DFT results

According to SevenNet-0 (machine-learned potential), monoclinic AgAsO₂ in C2/m (remark: without LO-TO splitting) has a highest optical phonon frequency at Γ of 754 cm⁻¹.
According to r²SCAN+D3(BJ), rhombohedral MgSb₂Sn in R3m (remark: doubtful) has an average DOS within approximately ±0.2 eV of the Fermi level of 0.099 states/eV per atom.